Formula, Symmetry, Case, Functional, Mean distance to the nearest neighbour [Å], Distance between the film's outermost nuclei [Å], Shortest distance between two atoms [Å]
NiMoNb2, P4/mmm, "(110)-oriented surface, thickness t = 6.8 Å", DFT-r2SCAN, 2.632, 4.498, 2.536